* sodium lithium sulfate in P6₃, No. 173: PBE formation energy -1.85 eV atom⁻¹
* Mg₃SeTe₂ in P-3m1, No. 164: PBEsol formation energy -0.95 eV atom⁻¹
* Sr₂BiTaO₆ in R-3, No. 148: r2SCAN (remark: doubtful: it includes the strain energy of another functional's geometry) formation energy -2.74 eV atom⁻¹
* NiFe in Pm-3m, No. 221: PBE formation energy 0.08 eV atom⁻¹